DFT results

G0W0 with spin-orbit coupling predicts that FGaO in Pmmn has a calculated bandgap of 5.8 eV.

Experiment gives GeMgO3 (R-3) a density of 4.97 g/cm³ (ilmenite). r2SCAN+rVV10 gives ilmenite-type GeMgO3 in R-3 a crystal density of 5.00 g/cm^3, an energy relative to competing phases of -3 meV atom⁻¹ and a cohesive energy of 5.28 eV atom⁻¹.

r2SCAN gives Eu2HfN3 in P-3m1 an E_form of -1.5 eV atom⁻¹.

r2SCAN+rVV10 predicts that C6Nb9Sn4 in R-3m has an E_form of -0.5 eV atom⁻¹.

HSE06 predicts that AlGaGe2SeTe in R3m has a calculated smallest direct band-gap energy Eg,dir of 1.29 eV and a calculated Eg (with SOC) of 1.20 eV.

r2SCAN predicts that K3O20Rb2Re5 in I-4 has a shear modulus G of 12.1 GPa and an elastic modulus (E) of 31.2 GPa.

HSE06 gives orthorhombic ZnSiN2 in Pna21 a total magnetic moment per atom of 0.0 μ_B/atom.

r2SCAN predicts that LiMn3Nb8O16 in P3m1 (remark: the magnetic order is undecided) has a maximum local moment m_max of 3.85 μB, a saturation magnetic polarisation Js of 0.17 T, a modulus of the electron spin polarization P(EF) of 3 % and an energy of the lowest non-ferromagnetic order relative to the ferromagnetic state of -19 meV per magnetic atom.

r2SCAN predicts that Ni4Y3 in Cmcm has an E_form of -0.3 eV atom⁻¹.

r2SCAN+rVV10 gives Hf7S2Se12 in P-3 an E_form of -1.5 eV atom⁻¹.

r2SCAN+U predicts that As2FeO7Rb in P21/c has a crystal density of 4.04 g/cm^3.

HSE06 gives I9Rb3Rh2 in R-3c a calculated bandgap of 1.9 eV.

r2SCAN gives CCoY in P42/mmc an incompressibility of 136 GPa.

r2SCAN gives Au4CsSb12 in Im-3 a total magnetic moment per atom of 0.0 μ_B/atom.

r2SCAN gives BaGeNaSe5Sr4 in Amm2 a crystal density of 4.33 g/cm^3, an energy relative to competing phases of 54 meV atom⁻¹ and a cohesive energy of 4.20 eV atom⁻¹.

r2SCAN+U+rVV10 gives Co(PO2Cl2)Cl·H2O in P21/c a maximum local moment m_max of 2.58 μB, a saturation magnetic polarisation Js of 0.00 T and an energy of the lowest non-ferromagnetic order relative to the ferromagnetic state of -6 meV per magnetic atom.